First-principles data

formula	space group	system	method	remark	result
ZB indium phosphide	-	As_In	G₀W₀@r2SCAN + r2SCAN+rVV10 relaxation energies	not converged with the cell's size; not checked against measurements	transition level above valence band (+2/+1) 0.59 eV; transition level above valence band (+1/0) 0.91 eV
amorphous InGaZnO4	-	O atom (bonded to 1 In, 1 Ga and 1 Zn at 1.87 to 2.10 Å), defect-free, quenched sample 4	DFT-r2SCAN	such values missed their lab check; a learned potential made the glass	quadrupole coupling C_Q of ¹⁷O 4.38 MHz; field-gradient asymmetry η 0.25
aqueous conversion of [TiO(C2H3O2)(H2O)4]⁺ (pentagonal bipyramidal, singlet, ligand bound by 2 carboxyl O) to [TiO(C2H4O2)(OH)(H2O)3]⁺ (octahedral, singlet, ligand bound by 1 carboxyl O, protonated at carboxyl O)	-	balanced by liquid water; ligand, in any protonation state: acetate	ωB97M-V/SMD//B3LYP-D4 with 12 explicit outer waters and a learned potential's vibrations	not checked against measurements; unsure by about 10 kJ/mol	standard Gibbs energy change at 25 °C 25.0 kJ/mol
shandite Ni₃Sn₂S₂	-	r²SCAN geometry	LAK	-	product ρλ of resistivity and mean free path (constant mean free path, along a) 15.7 ×10⁻¹⁶ Ω m²; product ρλ of resistivity and mean free path (constant mean free path, along c) 30.6 ×10⁻¹⁶ Ω m²; product ρλ of resistivity and mean free path (constant mean free path, from the conductivity's mean over directions) 18.7 ×10⁻¹⁶ Ω m²
wz-GaN:Ca,Si with 16.7% Ca and 16.7% Si as percentages of all cation sites	-	(0001) film, -2% biaxial strain, one Ga₃₂Ca₈Si₈N₄₈ SQS, single-domain	DFT-PBEsol	not checked against measurements; functionals disagree widely	piezoelectric constant e33 0.39 C/m²
CrB-type scandium monosilicide	Cmcm	-	DFT-r2SCAN	not checked against measurements	ballistic conductance per area (across the (001) plane) 0.819 ×10¹⁵ S/m²; ballistic conductance per area (across the (100) plane) 0.250 ×10¹⁵ S/m²; ballistic conductance per area (across the (010) plane) 0.321 ×10¹⁵ S/m²; ballistic conductance per area (across the (110) plane) 0.269 ×10¹⁵ S/m²; ballistic conductance per area (across the (101) plane) 0.627 ×10¹⁵ S/m²; ballistic conductance per area (across the (011) plane) 0.772 ×10¹⁵ S/m²
bare Si(100), with buckled dimers (p(2×2))	-	Cl atom (bonded to Si of the surface; 1.7 Å above the adsorbate-free surface's top heavy atom; one of 2 alike) of reacted InCl3 (split into In (on Si) and 3 × Cl (on Si)), coverage 0.85 per nm²	HSE06 ΔSCF on r2SCAN+rVV10 geometries	not checked against measurements; other products may be lower	core-level Cl 2p3/2 binding-energy shift (relative to Cl bonded to In in gaseous InCl3) -1.89 eV
MoC (molybdenum monocarbide)	P-6m2	vacancy-mediated migration of Al, Mo-site substitutional–vacancy pair, vacancy also on the Mo site	HSE06 on r2SCAN geometries	not checked against measurements; a hybrid on so coarse a k-mesh is unreliable in a metal; activation energies built on it missed their lab check	migration barrier (within the (001) plane) 2.44 eV